Simulation summary

Task: estimate the DLPNO-CCSD(T)/CBS//B3LYP-D4 plus ωB97M-V/SMD solvation result for Si–N bond cleavage by F⁻ in the silicon nitride cluster model Si(NH2)2F-NHSiH3 in aqueous solution (extra explicit H2O: 2, etchant: 1 M, path: second alternative to the lowest found, mechanism: associative) (remark: this method missed its lab check; ωB97M-V's Si-N barriers are far below those from measured etch rates).
Answer: ΔG‡(25 °C, largest rise from reactants or any earlier minimum) 75.2 kJ/mol

Task: estimate the ωB97M-V/C-PCM//B3LYP-D4 result for Si–Si bond breaking by HF attack on SiH2(OH)-SiH3 in water (cluster model for Si) (explicit solvation by 3 further H2O, 1 mol dm⁻³ etchant, by an associative mechanism) (remark: this method missed its lab check).
Answer: ΔG‡(25 °C, largest rise from reactants or any earlier minimum) 92.2 kJ/mol and common logarithm of the transition-state theory (TST) rate per bond per second in 1 molar etchant at 25 °C -3.4

Task: estimate the r²SCAN-D4/SMD//B3LYP-D4 result for hydrolytic cleavage of the silicon–oxygen bond of the SiO2 model compound Si(OSiH3)2Cl-OSiH3 facilitated by aqueous H3PO4 (3 additional explicit water molecules, 1 M etchant, associative pathway, not the lowest path found) (remark: this method missed its lab check; a structure keeps a stray imaginary mode).
Answer: ΔG‡(25 °C, largest rise from reactants or any earlier minimum) 71.5 kJ/mol

Q: What does r²SCAN-D4/SMD//B3LYP-D4 give for the aqueous-phase oxidation of Ga(OH)2(H2O)-AsH2 (a model cluster for GaAs) with H2O2 at the Ga-As bond (with 2 extra water molecules treated explicitly, 1 mol L⁻¹ etchant, oxidation via a multistep mechanism) (remark: this method missed its lab check; B3LYP-D4 and ωB97M-V disagree, so the saddle may be misplaced; the metal has fewer neighbors than in many solids, so may react far more easily than its film; the metal may hold too few waters; ωB97M-V's barriers on metals are below measured ones)?
A: The ΔG‡(25 °C, largest rise from reactants or any earlier minimum) is 60.2 kJ/mol and the common logarithm of the transition-state theory (TST) rate per bond per second in 1 molar etchant at 25 °C is 2.2.

Task: estimate the ωB97M-V/C-PCM//B3LYP-D4 result for the aqueous cleavage of the Si-O bond of Si(CH(CH3)2)(OH)2-OSiH3 (a cluster model of a low-k film or a silane's monolayer) by HF with H3O⁺ (3 further explicit waters, etchant at 1 mol/L, its parts already together, an alternative to the lowest path found, associative path) (remark: this method missed its lab check).
Answer: ΔG‡(25 °C, largest rise from reactants or any earlier minimum) 87.5 kJ/mol

Task: estimate the r²SCAN-D4/SMD//B3LYP-D4 result for the aqueous cleavage of the Sn-O bond of Sn(OH)3-OIn(OH)2(H2O) (a cluster model of an oxide of In, Ga, Zn or Sn, such as IGZO or ITO) by OH⁻ (3 additional explicit water molecules, 1 M etchant, hydrolysis) (remark: this method missed its lab check; the metal has fewer neighbors than in many solids, so may react far more easily than its film; the metal may hold too few waters; ωB97M-V's barriers on metals are below measured ones; forms with a further bridge, which can be much lower, were left out).
Answer: ΔG‡(25 °C, largest rise from reactants or any earlier minimum) 41.3 kJ/mol and common logarithm of the transition-state theory (TST) rate per bond per second in 1 molar etchant at 25 °C 5.6

Task: estimate the r²SCAN-D4/SMD//B3LYP-D4 result for Si–N bond rupture upon H2SO4 attack on the silicon nitride model compound Si(NH2)3-NH2 in aqueous media (with 3 extra water molecules treated explicitly, 1 mol L⁻¹ preassembled etchant, via an associative pathway) (remark: this method missed its lab check; ωB97M-V's Si-N barriers are far below those from measured etch rates).
Answer: Gibbs free energy barrier at 25 °C (largest rise from the reactants or any preceding minimum, including off-path minima) 42.3 kJ/mol and log10 k (Eyring, per bond, k in s⁻¹, 25 °C, 1 M preassociated etchant) 5.4

Q: What does r²SCAN-D4/SMD//B3LYP-D4 give for Si-Si cleavage by aqueous HF/HCl in silicon modeled as the Si(SiH3)F2-SiH3 cluster (with 3 extra water molecules treated explicitly, 1 mol L⁻¹ preassembled etchant, via an associative pathway) (remark: this method missed its lab check)?
A: The ΔG‡(25 °C, largest rise from reactants or any earlier minimum) is 104.4 kJ/mol and the log10 k (Eyring, per bond, k in s⁻¹, 25 °C, 1 M preassociated etchant) is -5.5.

Q: What does DLPNO-CCSD(T)/CBS//B3LYP-D4 plus ωB97M-V/SMD solvation give for Si-Si bond cleavage in SiH2(OH)-SiH3 (a cluster model of silicon) by F⁻ in aqueous solution (explicit solvation by 3 further H2O, 1 mol dm⁻³ etchant, by an associative mechanism) (remark: this method missed its lab check)?
A: The ΔG‡(25 °C, largest rise from reactants or any earlier minimum) is 58.2 kJ/mol and the common logarithm of the transition-state theory (TST) rate per bond per second in 1 molar etchant at 25 °C is 2.6.

Q: What does ωB97M-V/SMD//B3LYP-D4 give for the aqueous cleavage of the Si-F bond of Si(SiH3)3-F (a cluster model of silicon after a halogen's etch) by water (helped by F⁻) (3 added explicit waters, c(etchant) = 1 mol/L, direct no-adduct path instead of the lowest path located) (remark: this method missed its lab check)?
A: The ΔG‡(25 °C, largest rise from reactants or any earlier minimum) is 60.6 kJ/mol.

Q: What does r²SCAN-D4/SMD//B3LYP-D4 give for the reaction in water in which peracetic acid oxidizes the Si–Si bond of SiH2(OH)–SiH(SiH3)2 (a molecular model of silicon) (with 3 extra water molecules treated explicitly, 1 mol L⁻¹ etchant, oxidation via a multistep mechanism) (remark: this method missed its lab check)?
A: The ΔG‡(25 °C, largest rise from reactants or any earlier minimum) is 57.0 kJ/mol and the common logarithm of the transition-state theory (TST) rate per bond per second in 1 molar etchant at 25 °C is 2.8.

Task: estimate the LC-ωPBE-D3(BJ)/SMD//B3LYP-D4 result for aqueous-phase Si–Cl bond cleavage by H2O in a SiH(SiH3)2–Cl cluster representing silicon after halogen etching (alt. to lowest path found, direct mechanism with no adduct intermediate, pure H₂O, 3 additional explicit H₂O) (remark: this method missed its lab check).
Answer: ΔG‡(25 °C, largest rise from reactants or any earlier minimum) 34.5 kJ/mol

Task: estimate the ωB97M-V/C-PCM//B3LYP-D4 result for Si-O bond breaking by the HF/H3O⁺ pair in the water-solvated Si(OSiH3)2(CH3)-OSiH3 cluster model of a low-dielectric-constant organosilicate (3 extra explicit H2O, [preassociated etchant] = 1 M, associative alternative to the lowest-energy path found) (remark: this method missed its lab check).
Answer: ΔG‡(25 °C, largest rise from reactants or any earlier minimum) 100.0 kJ/mol

Task: estimate the DLPNO-CCSD(T)/CBS//B3LYP-D4 plus ωB97M-V/SMD solvation result for the aqueous reaction in which H2O2 oxidizes SiF3-H at its Si–H bond (with 3 extra water molecules treated explicitly, 1 mol L⁻¹ etchant, oxidation via a multistep mechanism) (remark: this method missed its lab check).
Answer: ΔG‡(25 °C, largest rise from reactants or any earlier minimum) 79.4 kJ/mol and common logarithm of the transition-state theory (TST) rate per bond per second in 1 molar etchant at 25 °C -1.1

Task: estimate the PBE0-D3(BJ)/SMD//B3LYP-D4 result for the aqueous cleavage of the B-O bond of B(OH)2-OSi(OH)3 (a cluster model of borosilicate glass) by water (helped by H2PO4⁻) (3 additional explicit water molecules, 1 M etchant, associative pathway, not the lowest path found) (remark: this method missed its lab check).
Answer: ΔG‡(25 °C, largest rise from reactants or any earlier minimum) 29.2 kJ/mol

Task: estimate the ωB97M-V/SMD//B3LYP-D4 result for the aqueous cleavage of the Si-O bond of Si(OH)3-OSO2OH (a cluster model of SiO2 in sulfuric acid) by OH⁻ (3 additional explicit water molecules, 1 M etchant, associative pathway, not the lowest path found) (remark: this method missed its lab check).
Answer: ΔG‡(25 °C, largest rise from reactants or any earlier minimum) 47.7 kJ/mol